AgBiSr2 (Fm-3m, no. 225) / r2SCAN+rVV10 / E_hull: 78 meV/atom / cohesive energy: 3.12 eV atom⁻¹ / ρ: 6.44 g cm⁻³ / energy of formation including the spin-orbit interaction: -0.713 eV atom⁻¹
Ir3TaZr2 (Immm, no. 71) / r2SCAN / real relative permittivity (n² − k²) at 633 nm: 12 / dielectric loss factor ε″ at 633 nm wavelength: 22